Simulation summary

| compound | space group | method | remark | formation energy [eV per atom] |
|---|---|---|---|---|
| monoclinic V2Se3 | P2_1/m | HSE | doubtful: it includes the strain energy of another functional's geometry | -0.81 |
| trigonal Ba2TiMnSe6 | P-3m1 | HSE | doubtful: it includes the strain energy of another functional's geometry | -1.42 |
| tetragonal Ca4InSb | P4/mmm | PET-MAD-S 1.6 (machine-learned potential) | - | -0.76 |
| Ta4Ru2NiPdSn4 | I-4 | GGA-PBEsol | - | -0.26 |
| orthorhombic PbHgSn2Se4 | Cccm | r²SCAN | - | -0.39 |
| monoclinic In2HfSiO7 | Cm | GGA-PBEsol | - | -2.46 |
| MnCoPtGa | F-43m | HSE | doubtful: it includes the strain energy of another functional's geometry | -0.65 |
| orthorhombic Ti5Tl3 | Cmmm | r²SCAN | doubtful: it includes the strain energy of another functional's geometry | 0.04 |
| tetragonal GaB4P4Sb | I-4 | r²SCAN | - | -0.24 |
| monoclinic Cu2GeSeS2 | Cc | GGA-PBEsol | - | -0.31 |
| monoclinic ordered Hf0.5Ti0.5VO4 | Pm | LDA | doubtful: it includes the strain energy of another functional's geometry | -3.06 |
| monoclinic ordered CuAlS1.5Te0.5 | C2 | HSE | - | -0.82 |